We ran r2SCAN on Ba3NpRe2N8 (space group P-3m1, trigonal) and found that its calculated least direct gap is 0.89 eV.
We ran G0W0 from r2SCAN, plus r2SCAN's shift by spin-orbit coupling on chalcopyrite AgGaS2 (on the r2SCAN structure) and found that its calculated least direct gap is 2.58 eV. Experiment gives it a band gap of 2.68 eV (chalcopyrite).
We ran GW (G0W0 from r2SCAN) on CuInZrS3 (space group Cmcm, orthorhombic) and found that its calculated least direct gap is 1.36 eV, its quasiparticle weight at valence top is 0.72, its quasiparticle weight at conduction bottom is 0.74, its calculated band gap with spin-orbit coupling is 1.34 eV and its calculated least direct gap with spin-orbit coupling is 1.36 eV.
When SrCu2O2 (space group I41/amd, tetragonal) (on the r2SCAN structure) is calculated with G0W0 from PBE, the calculated least direct gap is 3.19 eV. Experiment gives it a band gap of 3.2 eV (p-type).